DFT results

At the HSE12s level, a bromine dopant on a chlorine site in a sheet of CoO8Cl2 (sublattice concentration 1/6) (remark: doubtful) shows an electron affinity of 4.66 eV. At the HSE06 level, Re substituting for Mn in NaMnO4 (space group P21/c) (1 in 4) shows a lattice constant a of 6.053 Å, a lattice constant b of 8.746 Å, a lattice constant c of 8.822 Å, a mean distance from the doped site to its 4 nearest neighbours of 1.718 Å and a change in volume per atom of 2.752 %.